Pd4As3Te2 (R3m), (0001) surface / learned potential, on a structure that it relaxed and DFT didn't / OH adsorption energy from relaxation with a machine-learned potential: 1.25 eV